Simulation summary

Task: estimate the r2SCAN molecular dynamics result for one impact of a neutral 5 eV F atom on amorphous SiO2 with 1.4 free OH groups per nm² (incident along the normal, on a line that passes 0.34 Å from O 0.6 Å below the top and 1.46 Å from Si 1.2 Å below the top, slab at 0 K, depths below the host's highest atom, negative above it) (remark: the total energy wasn't well conserved; one trajectory, not a mean; a learned potential made the glass).
Answer: projectile KE after 1.3 fs 5.07 eV, projectile KE after 10 fs 5.26 eV, projectile KE after 18.7 fs 4.34 eV, projectile KE after 24.5 fs 1.27 eV, projectile KE after 41.7 fs 0.47 eV and projectile KE after 59.7 fs 0.97 eV

Task: estimate the r2SCAN molecular dynamics result for one impact of a neutral 25 eV Ar atom on (-111)-oriented hydroxylated monoclinic HfO2 with 2.3 terminal OH per nm² and 2.3 bridging OH per nm² (incident along the normal, on a line that passes 0.89 Å from O 1.8 Å below the top and 1.97 Å from O 1.3 Å below the top, slab at 0 K, at the moment of the greatest force on the projectile) (remark: the total energy wasn't well conserved; one trajectory, not a mean).
Answer: projectile kinetic energy 4.49 eV

Task: estimate the r2SCAN molecular dynamics result for one impact of a neutral 35 eV Ar atom on bare W(110) surface (incident along the normal, aimed at a point 0.1 Å from the middle of the widest gap between the top atoms, on a line that passes 1.57 Å from W at the top and 1.73 Å from W at the top, slab at 0 K, depths below the host's highest atom, negative above it) (remark: one trajectory, not a mean).
Answer: projectile KE after 1 fs 35.02 eV, projectile KE after 6 fs 34.93 eV, projectile KE after 11 fs 34.49 eV, projectile KE after 16.1 fs 33.09 eV, projectile KE after 21.3 fs 29.24 eV and projectile KE after 27.2 fs 18.23 eV

Task: estimate the r2SCAN molecular dynamics result for one impact of a neutral 75 eV Ar atom on Si(100)-(2×1), with one Br on each dimer atom (incident along the normal, aimed at a point 0.1 Å from the highest atom, which is Br, on a line that passes 0.10 Å from Br 2.1 Å above the top and 0.70 Å from Si at the top, slab at 0 K, depths below the host's highest atom, negative above it) (remark: one trajectory, not a mean).
Answer: projectile KE after 0.7 fs 75.01 eV, projectile KE after 4.1 fs 74.98 eV, projectile KE after 7.5 fs 74.33 eV, projectile KE after 11 fs 69.25 eV, projectile KE after 14.8 fs 36.84 eV and projectile KE after 16.6 fs 7.77 eV

Q: What does r2SCAN molecular dynamics give for one impact of a neutral 25 eV Kr atom on WSe2 (monolayer) (incident along the normal, aimed at a point 0.1 Å from the highest W atom, on a line that passes 1.84 Å from Se at the top and 1.87 Å from Se at the top, slab at 0 K, depths below the host's highest atom, negative above it) (remark: one trajectory, not a mean)?
A: The projectile KE after 1.3 fs is 25.03 eV, the projectile KE after 9.8 fs is 24.91 eV, the projectile KE after 18.5 fs is 23.96 eV, the projectile KE after 27.5 fs is 20.05 eV, the projectile KE after 38 fs is 10.44 eV and the projectile KE after 40.7 fs is 8.04 eV.

Q: What does r2SCAN molecular dynamics give for one impact of a neutral 35 eV Ar atom on adsorbate-free Si0.5Ge0.5(100) with p(2×2) dimer buckling (incident along the normal, aimed at a point 0.1 Å from the highest Si atom, on a line that passes 0.10 Å from Si 0.9 Å below the top and 1.97 Å from Ge 3.1 Å below the top, slab at 0 K, depths below the host's highest atom, negative above it) (remark: one trajectory, not a mean)?
A: The projectile KE after 38.6 fs is 1.40 eV, the projectile KE after 62.6 fs is 1.29 eV, the projectile KE after 111.4 fs is 1.72 eV, the projectile KE after 156.4 fs is 1.57 eV, the projectile KE after 204.4 fs is 1.67 eV and the projectile KE after 246.4 fs is 1.75 eV.

Task: estimate the r2SCAN molecular dynamics result for one impact of a neutral 50 eV Ar atom on AlN(0001), with NH2 on three in four of the top Al atoms and NH3 on the rest (incident along the normal, on a line that passes 0.88 Å from H 0.5 Å above the top and 0.77 Å from H 0.3 Å above the top, slab at 0 K, depths below the host's highest atom, negative above it) (remark: one trajectory, not a mean).
Answer: projectile KE after 0.8 fs 50.02 eV, projectile KE after 5 fs 49.75 eV, projectile KE after 9.2 fs 47.20 eV, projectile KE after 13.5 fs 34.96 eV, projectile KE after 14.4 fs 31.21 eV and projectile KE after 19.3 fs 16.21 eV

Q: What does r2SCAN molecular dynamics give for one impact of a neutral 35 eV Ar atom on GaN(0001) with three Cl for every four top Ga atoms (incident along the normal, aimed at a point 0.1 Å from the highest atom, which is Cl, on a line that passes 0.13 Å from Cl 2.1 Å above the top and 0.40 Å from Ga at the top, slab at 0 K, depths below the host's highest atom, negative above it) (remark: one trajectory, not a mean)?
A: The projectile KE after 1 fs is 35.02 eV, the projectile KE after 6 fs is 34.95 eV, the projectile KE after 11 fs is 33.88 eV, the projectile KE after 16.3 fs is 26.82 eV, the projectile KE after 21.5 fs is 9.59 eV and the projectile KE after 26.1 fs is 1.12 eV.

Q: What does r2SCAN molecular dynamics give for one impact of a neutral 25 eV Ar atom on bare Al(111) surface (incident along the normal, aimed at a point 0.1 Å from the highest Al atom, on a line that passes 0.10 Å from Al at the top and 1.54 Å from Al 2.5 Å below the top, slab at 0 K, depths below the host's highest atom, negative above it) (remark: one trajectory, not a mean)?
A: The projectile KE after 1.2 fs is 25.02 eV, the projectile KE after 7.1 fs is 24.94 eV, the projectile KE after 13 fs is 24.43 eV, the projectile KE after 19.1 fs is 22.24 eV, the projectile KE after 26 fs is 8.35 eV and the projectile KE after 27.5 fs is 5.10 eV.